Computed values

Within r²SCAN-D4/SMD//B3LYP-D4, joint attack of aqueous HF and H₃O⁺ on cluster-modeled low-k organosilicate (Si(CH₃)F₂-OSiH₃) with Si-O bond rupture (with 3 extra water molecules treated explicitly, 1 mol L⁻¹ preassembled etchant, via an associative pathway) (remark: this method missed its lab check) is found to have a relative Gibbs energy of the pre-reactive complex (25 °C, separated reactants as zero) of 37.3 kJ mol⁻¹, a Gibbs free energy difference ΔG at 25 °C of transition state 1 (Si-F formation accompanied by H transfer) with respect to the sum of the isolated reactants of 63.9 kJ mol⁻¹, a G_rel of the 1st intermediate (adduct, T = 25 °C, referenced to separated reactants) of 61.9 kJ mol⁻¹, a relative Gibbs energy of TS2 (2 H transfers, 25 °C, separated reactants = 0) of 54.8 kJ mol⁻¹, a ΔG of the second intermediate vs. separated reactants (adduct, 25 °C) of 50.1 kJ mol⁻¹ and a Gibbs free energy of TS3 (Si-O bond cleavage) relative to the separated reactants at 25 °C of 58.0 kJ mol⁻¹.

aqueous W-O scission with F⁻ as the etching species (WO₂(OH)-OWO₂OH cluster for WO₃) (6 added explicit waters, c(etchant) = 1 mol/L, via initial addition of the new group to the metal) was studied in PBE0-D3(BJ)/SMD//B3LYP-D4 (remark: this method missed its lab check; includes the metal's uptake of water; the metal may hold too few waters; forms with a further bridge, which can be much lower, were left out), where its relative Gibbs energy of the pre-reactive complex (25 °C, separated reactants as zero) equals -63.2 kJ mol⁻¹, its Gibbs free energy change at 25 °C from the separated reactants to transition state 1 (W-F bond-forming step) equals -43.7 kJ mol⁻¹, its Gibbs energy with respect to the infinitely separated reactants of the intermediate with the bond intact and a new group other than water coordinated to the metal at 25 °C equals -82.5 kJ mol⁻¹, its ΔG‡(TS2) with respect to the separated reactants for W–O bond scission at 25 °C equals -42.4 kJ mol⁻¹ and its Gibbs free energy change from the separated reactants to the product complex at 25 °C equals -71.3 kJ mol⁻¹.

the oxidative attack of H₂SO₅ on the Si–Ge bond of the SiH₃–GeH₃ cluster model of SiGe in water (one-step oxidation mechanism, with 3 additional explicit waters, etchant as a preformed complex at 1 M) was studied in ωB97M-V/C-PCM//B3LYP-D4 (remark: this method missed its lab check), where its relative Gibbs energy of the pre-reactive complex (25 °C, separated reactants as zero) equals 32.6 kJ mol⁻¹, its transition-state Gibbs free energy relative to separated reactants, Si-O and Ge-O formation, Si-Ge and O-O cleavage and 2 H transfers at 25 °C equals 153.5 kJ mol⁻¹ and its Gibbs free energy change from the separated reactants to the product complex at 25 °C equals -416.4 kJ mol⁻¹.

Within ωB97M-V/SMD//B3LYP-D4, the aqueous cleavage of the Si-Ge bond of Si(GeH3)(OH)F-GeH3 (a cluster model of SiGe) by F⁻ (3 further explicit waters, etchant at 1 mol/L, associative path) (remark: this method missed its lab check) is found to have a relative Gibbs energy of the pre-reactive complex (25 °C, separated reactants as zero) of 18.2 kJ mol⁻¹, a G_rel of the 1st intermediate (adduct, T = 25 °C, referenced to separated reactants) of 1.0 kJ mol⁻¹, a ΔG‡(TS2) with respect to the separated reactants for Si–Ge bond scission at 25 °C of 25.3 kJ mol⁻¹, a free energy of intermediate 2, with the bond cleaved and a new group on the centre, relative to the isolated reactants at 25 °C of 10.1 kJ mol⁻¹, a free energy of the H-transfer transition state TS3 relative to the isolated reactants at 25 °C of 14.9 kJ mol⁻¹ and a Gibbs free energy change from the separated reactants to the product complex at 25 °C of -95.7 kJ mol⁻¹.

the neutral hydrolysis of the B–O bond of the borosilicate glass model cluster B(OH)₂–OSi(OH)₃ in water (extra explicit H2O: 6, medium: pure water, mechanism: associative) was studied in r²SCAN-D4/SMD//B3LYP-D4 (remark: this method missed its lab check), where its relative Gibbs energy of the pre-reactive complex (25 °C, separated reactants as zero) equals -2.4 kJ mol⁻¹, its Gibbs free energy change at 25 °C from the separated reactants to transition state 1 (B-O bond-forming step) equals 28.9 kJ mol⁻¹, its G_rel of the 1st intermediate (adduct, T = 25 °C, referenced to separated reactants) equals 19.2 kJ mol⁻¹, its ΔG of the second intermediate vs. separated reactants (adduct, 25 °C) equals 17.4 kJ mol⁻¹, its free energy of the H-transfer transition state TS3 relative to the isolated reactants at 25 °C equals 28.4 kJ mol⁻¹ and its relative Gibbs energy of intermediate 3 (adduct, 25 °C, separated reactants = 0) equals 30.3 kJ mol⁻¹.

Within DLPNO-CCSD(T)/CBS//B3LYP-D4 plus ωB97M-V/SMD solvation, the aqueous oxidation of the Si-P bond of Si(OH)3-PH2 (a cluster model of phosphorus-doped silicon) by HO2⁻ (reactants plus 3 explicit H2O, etchant conc. 1 M, multistep oxidative route) (remark: this method missed its lab check) is found to have a relative Gibbs energy of the pre-reactive complex (25 °C, separated reactants as zero) of -19.6 kJ mol⁻¹, a Gibbs free energy change at 25 °C from the separated reactants to transition state 1 (Si-O bond-forming step) of 20.8 kJ mol⁻¹, a G_rel of the 1st intermediate (adduct, T = 25 °C, referenced to separated reactants) of 1.2 kJ mol⁻¹, a ΔG‡(TS2) with respect to the separated reactants for Si–P bond scission at 25 °C of 15.4 kJ mol⁻¹, a free energy of intermediate 2, with the bond cleaved and a new group on the centre, relative to the isolated reactants at 25 °C of -19.8 kJ mol⁻¹ and a free-energy level of the third transition state relative to the separated reactants, P-O bond making with O-O scission, 25 °C of 20.4 kJ mol⁻¹.

the aqueous cleavage of the Zn-O bond of Zn(OH)(H2O)2-OGa(OH)2(H2O) (a cluster model of an oxide of In, Ga, Zn or Sn, such as IGZO or ITO) by H2O2 (keeping its O-O bond) (3 added explicit waters, c(etchant) = 1 mol/L, via initial addition of the new group to the metal) was studied in ωB97M-V/SMD//B3LYP-D4 (remark: this method missed its lab check; includes the metal's uptake of water; the metal may hold too few waters; forms with a further bridge, which can be much lower, were left out), where its relative Gibbs energy of the pre-reactive complex (25 °C, separated reactants as zero) equals -8.2 kJ mol⁻¹ and its Gibbs free energy change from the separated reactants to the product complex at 25 °C equals 6.6 kJ mol⁻¹.

Within r²SCAN-D4/SMD//B3LYP-D4, breaking of the Sn–O bond in the SnO₂ model compound Sn(OH)₃-OSn(OH)₃ by the HO₂⁻ ion (its O–O bond remaining unbroken) under aqueous conditions (3 added explicit waters, c(etchant) = 1 mol/L, via initial addition of the new group to the metal) (remark: this method missed its lab check; includes the metal's uptake of water; the metal may hold too few waters; forms with a further bridge, which can be much lower, were left out) is found to have a relative Gibbs energy of the pre-reactive complex (25 °C, separated reactants as zero) of -133.5 kJ mol⁻¹, a Gibbs free energy change at 25 °C from the separated reactants to transition state 1 (Sn-O bond-forming step) of -128.5 kJ mol⁻¹, a G(first intermediate) − G(separated reactants) at 25 °C (intermediate with the bond intact and a new non-water group on the metal) of -158.1 kJ mol⁻¹, a second-intermediate free energy referenced to the free reactants (bond not yet broken, entering group other than water bonded to the metal, 25 °C) of -152.0 kJ mol⁻¹ and a Gibbs free energy change from the separated reactants to the product complex at 25 °C of -119.5 kJ mol⁻¹.

Within LC-ωPBE-D3(BJ)/SMD//B3LYP-D4, the aqueous cleavage of the Si-O bond of SiH(GeH3)2-OH (a cluster model of SiGe) by F⁻ (3 further explicit waters, etchant at 1 mol/L, associative path) (remark: this method missed its lab check) is found to have a relative Gibbs energy of the pre-reactive complex (25 °C, separated reactants as zero) of 22.3 kJ mol⁻¹, a Gibbs free energy change at 25 °C from the separated reactants to transition state 1 (Si-F bond-forming step) of 48.0 kJ mol⁻¹, a Gibbs free energy change for forming the intermediate adduct from the separated reactants at 25 °C of 37.1 kJ mol⁻¹ and a Gibbs free energy change from the separated reactants to the product complex at 25 °C of 96.1 kJ mol⁻¹.

Within PBE0-D3(BJ)/SMD//B3LYP-D4, the aqueous oxidation of the Si-Ge bond of Si(OH)3-GeH3 (a cluster model of SiGe) by peracetic acid with HF (3 further explicit waters, etchant at 1 mol/L, its parts already together, multistep oxidation) (remark: this method missed its lab check) is found to have a relative Gibbs energy of the pre-reactive complex (25 °C, separated reactants as zero) of 10.3 kJ mol⁻¹, a Gibbs free energy difference ΔG at 25 °C of transition state 1 (Si-O formation accompanied by H transfer) with respect to the sum of the isolated reactants of 67.9 kJ mol⁻¹, a Gibbs free energy change for forming the intermediate adduct from the separated reactants at 25 °C of 57.3 kJ mol⁻¹, a Gibbs free energy of TS2 (Ge–O bond formation, Si–Ge and O–O bond cleavage) relative to the separated reactants at 25 °C of 73.5 kJ mol⁻¹ and a Gibbs free energy change from the separated reactants to the product complex at 25 °C of -461.5 kJ mol⁻¹.

Within ωB97M-V/SMD//B3LYP-D4, Si–Ge bond oxidation in SiF₃-Ge(GeH₃)₃ (SiGe model cluster) by aqueous HO₂⁻ (reactants plus 3 explicit H2O, etchant conc. 1 M, multistep oxidative route) (remark: this method missed its lab check) is found to have a relative Gibbs energy of the pre-reactive complex (25 °C, separated reactants as zero) of 19.0 kJ mol⁻¹, a Gibbs free energy change for forming the intermediate adduct from the separated reactants at 25 °C of -53.4 kJ mol⁻¹, a free energy of the second transition state (formation of the Ge-O bond, cleavage of the Si-Ge and O-O bonds and hydrogen transfer) with respect to the isolated reactants at 25 °C of -16.8 kJ mol⁻¹ and a Gibbs free energy change from the separated reactants to the product complex at 25 °C of -509.9 kJ mol⁻¹.

Si-O bond breaking by H₃PO₄(aq) in SiO₂ modeled as a Si(OH)₃-OSi(OH)₃ cluster (1 M etchant, 2 more waters treated explicitly, associative channel) was studied in r²SCAN-D4/SMD//B3LYP-D4 (remark: this method missed its lab check), where its relative Gibbs energy of the pre-reactive complex (25 °C, separated reactants as zero) equals -8.6 kJ mol⁻¹, its Gibbs free energy change at 25 °C from the separated reactants to transition state 1 (Si-O bond-forming step) equals 36.1 kJ mol⁻¹, its G_rel of the 1st intermediate (adduct, T = 25 °C, referenced to separated reactants) equals 32.6 kJ mol⁻¹, its G_rel of the 2nd TS (H transfer, 25 °C, reference: reactants at infinite separation) equals 54.2 kJ mol⁻¹, its ΔG of the second intermediate vs. separated reactants (adduct, 25 °C) equals 48.7 kJ mol⁻¹ and its Gibbs free energy of TS3 (Si-O bond cleavage) relative to the separated reactants at 25 °C equals 68.6 kJ mol⁻¹.

Within ωB97M-V/SMD//B3LYP-D4, Si–N bond cleavage in SiF₃-N(CH₃)₂ (a cluster model of SiCN) by OH⁻ in aqueous solution (1 M etchant, 3 more waters treated explicitly, associative channel) (remark: this method missed its lab check) is found to have a relative Gibbs energy of the pre-reactive complex (25 °C, separated reactants as zero) of 35.4 kJ mol⁻¹, a Gibbs free energy difference ΔG at 25 °C of transition state 1 (Si-O formation accompanied by H transfer) with respect to the sum of the isolated reactants of 42.6 kJ mol⁻¹, a G_rel of the 1st intermediate (adduct, T = 25 °C, referenced to separated reactants) of -54.2 kJ mol⁻¹, a G_rel of the 2nd TS (H transfer, 25 °C, reference: reactants at infinite separation) of -40.1 kJ mol⁻¹, a ΔG of the second intermediate vs. separated reactants (adduct, 25 °C) of -56.9 kJ mol⁻¹ and a ΔG(TS3, 2 H transfers) vs. separated reactants at 25 °C of -51.1 kJ mol⁻¹.

Within ωB97M-V/C-PCM//B3LYP-D4, Sn–O bond cleavage in Sn(OH)₃-OSn(OH)₃ (a cluster model of SnO₂) by H₂PO₄⁻ in aqueous solution (3 added explicit waters, c(etchant) = 1 mol/L, via initial addition of the new group to the metal) (remark: this method missed its lab check; includes the metal's uptake of water; the metal may hold too few waters; forms with a further bridge, which can be much lower, were left out) is found to have a relative Gibbs energy of the pre-reactive complex (25 °C, separated reactants as zero) of -106.7 kJ mol⁻¹, a Gibbs free energy change at 25 °C from the separated reactants to transition state 1 (Sn-O bond-forming step) of -95.1 kJ mol⁻¹, a Gibbs energy with respect to the infinitely separated reactants of the intermediate with the bond intact and a new group other than water coordinated to the metal at 25 °C of -138.9 kJ mol⁻¹ and a Gibbs free energy change from the separated reactants to the product complex at 25 °C of -113.3 kJ mol⁻¹.

Within r²SCAN-D4/SMD//B3LYP-D4, In–N bond cleavage in In(NH₂)₂(NH₃)-NHIn(NH₂)₂(NH₃) (a cluster model of InN) by OH⁻ in aqueous solution (with 3 extra water molecules treated explicitly, 1 mol L⁻¹ etchant, via hydrolysis) (remark: this method missed its lab check; includes the metal's uptake of water; the metal may hold too few waters; forms with a further bridge, which can be much lower, were left out) is found to have a relative Gibbs energy of the pre-reactive complex (25 °C, separated reactants as zero) of -124.8 kJ mol⁻¹, a ΔG‡ (In–N cleavage, 25 °C, vs. separated reactants) of -82.3 kJ mol⁻¹ and a Gibbs free energy change from the separated reactants to the product complex at 25 °C of -109.6 kJ mol⁻¹.

Within ωB97M-V/SMD//B3LYP-D4, the oxidation of SiH₃–SnH₃ (SiGeSn model cluster) at the Si–Sn bond by CH3COOOH(aq) (reactants plus 3 explicit H2O, etchant conc. 1 M, multistep oxidative route) (remark: this method missed its lab check) is found to have a relative Gibbs energy of the pre-reactive complex (25 °C, separated reactants as zero) of 23.8 kJ mol⁻¹, a Gibbs free energy change for forming the intermediate adduct from the separated reactants at 25 °C of 83.7 kJ mol⁻¹, a free energy of the second transition state (formation of the Sn-O bond, cleavage of the Si-Sn and O-O bonds and hydrogen transfer) with respect to the isolated reactants at 25 °C of 101.6 kJ mol⁻¹ and a Gibbs free energy change from the separated reactants to the product complex at 25 °C of -406.1 kJ mol⁻¹.

Within r²SCAN-D4/SMD//B3LYP-D4, neutral Si–N hydrolysis of Si(NH₂)₃-NH₂ (Si3N4 cluster model) in water (extra explicit H2O: 6, medium: pure water, mechanism: associative) (remark: this method missed its lab check) is found to have a relative Gibbs energy of the pre-reactive complex (25 °C, separated reactants as zero) of 0.0 kJ mol⁻¹, a Gibbs free energy change at 25 °C from the separated reactants to transition state 1 (Si-O bond-forming step) of 56.8 kJ mol⁻¹, a G_rel of the 1st intermediate (adduct, T = 25 °C, referenced to separated reactants) of -19.4 kJ mol⁻¹, a ΔG of the second intermediate vs. separated reactants (adduct, 25 °C) of -22.6 kJ mol⁻¹, a ΔG‡(TS2) with respect to the separated reactants for Si–N bond scission at 25 °C of -15.1 kJ mol⁻¹ and a Gibbs free energy change from the separated reactants to the product complex at 25 °C of -88.4 kJ mol⁻¹.

Within r²SCAN-D4/SMD//B3LYP-D4, the NH₃-promoted aqueous-phase hydrolysis of the Ge-Si linkage in the GeH(SiH₃)₂-SiH₃ cluster representing SiGe (direct mechanism with no adduct intermediate, 3 additional explicit waters, etchant concentration 1 mol/L) (remark: this method missed its lab check) is found to have a relative Gibbs energy of the pre-reactive complex (25 °C, separated reactants as zero) of 25.0 kJ mol⁻¹, a Gibbs free energy of the first transition state (Ge–O formation, Ge–Si cleavage and H transfer) relative to the separated reactants at 25 °C of 165.2 kJ mol⁻¹, a G(intermediate) − G(separated reactants) at 25 °C (bond broken, new group on the center) of 147.5 kJ mol⁻¹, a G_rel of the 2nd TS (H transfer, 25 °C, reference: reactants at infinite separation) of 143.4 kJ mol⁻¹ and a Gibbs free energy change from the separated reactants to the product complex at 25 °C of 43.4 kJ mol⁻¹.

Within LC-ωPBE-D3(BJ)/SMD//B3LYP-D4, the aqueous cleavage of the Hf-O bond of Hf(OH)3-OHf(OH)3 (a cluster model of HfO2) by water (4 further explicit waters, in pure water, hydrolysis) (remark: this method missed its lab check; includes the metal's uptake of water; the metal may hold too few waters; forms with a further bridge, which can be much lower, were left out) is found to have a relative Gibbs energy of the pre-reactive complex (25 °C, separated reactants as zero) of -116.4 kJ mol⁻¹, a ΔG‡ (Hf–O cleavage, 25 °C, vs. separated reactants) of -56.9 kJ mol⁻¹ and a Gibbs free energy change from the separated reactants to the product complex at 25 °C of -89.5 kJ mol⁻¹.

the aqueous cleavage of the Si-Si bond of SiF3-SiH2PH2 (a cluster model of phosphorus-doped silicon) by water (extra explicit H2O: 3, medium: pure water, mechanism: associative) was studied in LC-ωPBE-D3(BJ)/SMD//B3LYP-D4 (remark: this method missed its lab check), where its relative Gibbs energy of the pre-reactive complex (25 °C, separated reactants as zero) equals 21.9 kJ mol⁻¹, its Gibbs free energy difference ΔG at 25 °C of transition state 1 (Si-O formation accompanied by H transfer) with respect to the sum of the isolated reactants equals 49.4 kJ mol⁻¹, its Gibbs free energy change for forming the intermediate adduct from the separated reactants at 25 °C equals 8.0 kJ mol⁻¹, its Gibbs free energy of TS2 (Si–Si cleavage and H transfer) relative to the separated reactants at 25 °C equals 103.4 kJ mol⁻¹ and its Gibbs free energy change from the separated reactants to the product complex at 25 °C equals -82.3 kJ mol⁻¹.

Within PBE0-D3(BJ)/SMD//B3LYP-D4, the Ge-O hydrolysis step in acidic wet etching of GeO₂ (modeled by the Ge(OGeH₃)₂(OH)-OGeH₃ cluster) with aqueous H₃O⁺ (1 M etchant, 3 more waters treated explicitly, associative channel) (remark: this method missed its lab check; probably too high, as the hydronium must stay beside the bond) is found to have a relative Gibbs energy of the pre-reactive complex (25 °C, separated reactants as zero) of 11.1 kJ mol⁻¹, a Gibbs free energy difference ΔG at 25 °C of transition state 1 (Ge-O formation accompanied by H transfer) with respect to the sum of the isolated reactants of 42.7 kJ mol⁻¹, a G_rel of the 1st intermediate (adduct, T = 25 °C, referenced to separated reactants) of 39.2 kJ mol⁻¹, a ΔG of the second intermediate vs. separated reactants (adduct, 25 °C) of 40.5 kJ mol⁻¹, a relative Gibbs energy of intermediate 3 (adduct, 25 °C, separated reactants = 0) of 51.8 kJ mol⁻¹ and a G_rel of the 4th intermediate (adduct, 25 °C, separated reactants as reference) of 45.4 kJ mol⁻¹.

Ge-O bond breaking by HCl(aq) in SiGe modeled as a Ge(SiH₃)₃-OH cluster (with 3 extra water molecules treated explicitly, 1 mol L⁻¹ preassembled etchant, via an associative pathway) was studied in PBE0-D3(BJ)/SMD//B3LYP-D4 (remark: this method missed its lab check), where its relative Gibbs energy of the pre-reactive complex (25 °C, separated reactants as zero) equals 6.9 kJ mol⁻¹, its Gibbs free energy change at 25 °C from the separated reactants to transition state 1 (Ge-Cl bond-forming step) equals 29.1 kJ mol⁻¹, its Gibbs free energy change for forming the intermediate adduct from the separated reactants at 25 °C equals -10.6 kJ mol⁻¹ and its Gibbs free energy change from the separated reactants to the product complex at 25 °C equals -15.2 kJ mol⁻¹.

Within ωB97M-V/SMD//B3LYP-D4, the cleavage of the Si–O bond of Si(OH)₂F-OH by F⁻ in water (1 M etchant, 3 more waters treated explicitly, associative channel) (remark: this method missed its lab check) is found to have a relative Gibbs energy of the pre-reactive complex (25 °C, separated reactants as zero) of 4.4 kJ mol⁻¹, a Gibbs free energy change for forming the intermediate adduct from the separated reactants at 25 °C of 0.5 kJ mol⁻¹ and a Gibbs free energy change from the separated reactants to the product complex at 25 °C of 20.1 kJ mol⁻¹.

Within r²SCAN-D4/SMD//B3LYP-D4, the aqueous-phase hydrolysis of the Sc-N linkage by water in the ScF₂(H₂O)-NHSc(OH)₂(H₂O) cluster representing ScN (microsolvated by 3 additional waters, hydrolysis in pure water) (remark: this method missed its lab check; includes the metal's uptake of water; the metal may hold too few waters; forms with a further bridge, which can be much lower, were left out) is found to have a relative Gibbs energy of the pre-reactive complex (25 °C, separated reactants as zero) of -82.0 kJ mol⁻¹, a TS Gibbs energy relative to the separated reactants at 25 °C (Sc-N breaks, H transfers) of -40.5 kJ mol⁻¹ and a Gibbs free energy change from the separated reactants to the product complex at 25 °C of -148.4 kJ mol⁻¹.

the aqueous cleavage of the Si-Si bond of Si(SiH3)2(OH)-SiH3 (a cluster model of silicon) by OH⁻ (2 further explicit waters, etchant at 1 mol/L, associative path) was studied in PBE0-D3(BJ)/SMD//B3LYP-D4 (remark: this method missed its lab check), where its relative Gibbs energy of the pre-reactive complex (25 °C, separated reactants as zero) equals -31.4 kJ mol⁻¹, its Gibbs free energy difference ΔG at 25 °C of transition state 1 (Si-O formation accompanied by H transfer) with respect to the sum of the isolated reactants equals 30.9 kJ mol⁻¹, its G_rel of the 1st intermediate (adduct, T = 25 °C, referenced to separated reactants) equals 8.4 kJ mol⁻¹, its ΔG(separated reactants → TS2) for Si–Si bond cleavage at 25 °C equals 22.6 kJ mol⁻¹, its free energy of intermediate 2, with the bond cleaved and a new group on the centre, relative to the isolated reactants at 25 °C equals -0.4 kJ mol⁻¹ and its free energy of the H-transfer transition state TS3 relative to the isolated reactants at 25 °C equals -1.1 kJ mol⁻¹.

Within r²SCAN-D4/SMD//B3LYP-D4, the aqueous cleavage of the Si-N bond of Si(OSiH3)2(NH2)-NHSiH3 (a cluster model of silicon oxynitride) by HO2⁻ (keeping its O-O bond) (1 M etchant, 3 more waters treated explicitly, associative channel) (remark: this method missed its lab check) is found to have a relative Gibbs energy of the pre-reactive complex (25 °C, separated reactants as zero) of 13.0 kJ mol⁻¹, a G_rel of the 1st intermediate (adduct, T = 25 °C, referenced to separated reactants) of 0.3 kJ mol⁻¹, a G_rel of the 2nd TS (H transfer, 25 °C, reference: reactants at infinite separation) of 14.7 kJ mol⁻¹, a ΔG of the second intermediate vs. separated reactants (adduct, 25 °C) of 19.1 kJ mol⁻¹, a Gibbs free energy of TS3 (Si-N bond cleavage) relative to the separated reactants at 25 °C of 33.3 kJ mol⁻¹ and a Gibbs free energy change from the separated reactants to the product complex at 25 °C of -26.3 kJ mol⁻¹.

Within r²SCAN-D4/SMD//B3LYP-D4, aqueous oxidation of an edge SiH₂-Si linkage in an H-terminated 10-atom Si cluster that represents the (100) surface, by H₂O₂ in the presence of NH₃ (stepwise oxidation mechanism, with 3 additional explicit waters, etchant as a preformed complex at 1 M) (remark: this method missed its lab check) is found to have a relative Gibbs energy of the pre-reactive complex (25 °C, separated reactants as zero) of 26.8 kJ mol⁻¹, a Gibbs free energy change at 25 °C from the separated reactants to transition state 1 (Si-O bond-forming step) of 53.9 kJ mol⁻¹, a Gibbs free energy change for forming the intermediate adduct from the separated reactants at 25 °C of 41.4 kJ mol⁻¹, a ΔG‡ of TS2 for Si–O formation with Si–Si cleavage, O–O cleavage and H transfer at 25 °C, measured from the separated reactants of 44.5 kJ mol⁻¹ and a Gibbs free energy change from the separated reactants to the product complex at 25 °C of -431.1 kJ mol⁻¹.

Within DLPNO-CCSD(T)/CBS//B3LYP-D4 plus ωB97M-V/SMD solvation, the wet-etch step in which HF in water breaks the Si-C bond of the SiC or SiCO model cluster SiF₃-CH₂CH₂SiH₃ (1 M etchant, 3 more waters treated explicitly, associative channel) (remark: this method missed its lab check) is found to have a relative Gibbs energy of the pre-reactive complex (25 °C, separated reactants as zero) of 33.8 kJ mol⁻¹, a Gibbs free energy of the first transition state (Si-F bond formation and 2 H transfers) relative to the separated reactants at 25 °C of 56.4 kJ mol⁻¹, a Gibbs free energy change for forming the intermediate adduct from the separated reactants at 25 °C of 34.5 kJ mol⁻¹, a Gibbs energy of the second transition state relative to the separated reactants (Si-O forms, Si-C breaks and 2 H transfers, 25 °C) of 146.2 kJ/mol and a Gibbs free energy change from the separated reactants to the product complex at 25 °C of -78.9 kJ mol⁻¹.

the aqueous cleavage of the Ge-Si bond of GeH2(SiH3)-SiH3 (a cluster model of SiGe) by HF (1 further explicit water, etchant at 1 mol/L, direct path with no adduct) was studied in LC-ωPBE-D3(BJ)/SMD//B3LYP-D4 (remark: this method missed its lab check), where its relative Gibbs energy of the pre-reactive complex (25 °C, separated reactants as zero) equals 28.0 kJ mol⁻¹, its G(intermediate) − G(separated reactants) at 25 °C (bond broken, new group on the center) equals 247.6 kJ mol⁻¹, its G_rel of the 2nd TS (H transfer, 25 °C, reference: reactants at infinite separation) equals 254.8 kJ mol⁻¹ and its Gibbs free energy change from the separated reactants to the product complex at 25 °C equals 23.9 kJ mol⁻¹.

Si–N bond cleavage in SiF₃-N(CH₃)SiH₃ (a cluster model of SiCN) by OH⁻ in aqueous solution (1 M etchant, 3 more waters treated explicitly, associative channel) was studied in PBE0-D3(BJ)/SMD//B3LYP-D4 (remark: this method missed its lab check), where its relative Gibbs energy of the pre-reactive complex (25 °C, separated reactants as zero) equals 36.9 kJ mol⁻¹, its Gibbs free energy difference ΔG at 25 °C of transition state 1 (Si-O formation accompanied by H transfer) with respect to the sum of the isolated reactants equals 42.0 kJ mol⁻¹, its G_rel of the 1st intermediate (adduct, T = 25 °C, referenced to separated reactants) equals -58.1 kJ mol⁻¹, its G_rel of the 2nd TS (H transfer, 25 °C, reference: reactants at infinite separation) equals -19.1 kJ mol⁻¹, its ΔG of the second intermediate vs. separated reactants (adduct, 25 °C) equals -23.4 kJ mol⁻¹ and its relative Gibbs energy of intermediate 3 (adduct, 25 °C, separated reactants = 0) equals -36.8 kJ mol⁻¹.

neutral Si–N hydrolysis of SiF₃-N(SiH₃)₂ (Si3N4 cluster model) in water (extra explicit H2O: 4, medium: pure water, mechanism: associative) was studied in r²SCAN-D4/SMD//B3LYP-D4 (remark: this method missed its lab check), where its relative Gibbs energy of the pre-reactive complex (25 °C, separated reactants as zero) equals 25.1 kJ mol⁻¹, its G_rel of the 1st intermediate (adduct, T = 25 °C, referenced to separated reactants) equals -1.1 kJ mol⁻¹, its G_rel of the 2nd TS (H transfer, 25 °C, reference: reactants at infinite separation) equals -2.7 kJ mol⁻¹, its ΔG of the second intermediate vs. separated reactants (adduct, 25 °C) equals -3.0 kJ mol⁻¹, its free energy of the H-transfer transition state TS3 relative to the isolated reactants at 25 °C equals 19.6 kJ mol⁻¹ and its relative Gibbs energy of intermediate 3 (adduct, 25 °C, separated reactants = 0) equals 2.0 kJ mol⁻¹.

the aqueous cleavage of the Si-C bond of SiH-CH2 at a corner of the cage Si4(CH2)6, whose other corners bear H (a cluster model of SiC) by HF (direct mechanism with no adduct intermediate, 3 additional explicit waters, etchant concentration 1 mol/L) was studied in ωB97M-V/SMD//B3LYP-D4 (remark: this method missed its lab check), where its relative Gibbs energy of the pre-reactive complex (25 °C, separated reactants as zero) equals 26.9 kJ mol⁻¹, its Gibbs free energy of TS1 relative to the separated reactants (2 H transfers) at 25 °C equals 183.1 kJ mol⁻¹, its G_rel (intermediate, scissile bond intact, 25 °C, zero at separated reactants) equals 180.1 kJ mol⁻¹, its Gibbs energy of the second transition state relative to the separated reactants (Si-F forms and Si-C breaks, 25 °C) equals 183.6 kJ/mol and its Gibbs free energy change from the separated reactants to the product complex at 25 °C equals -66.5 kJ mol⁻¹.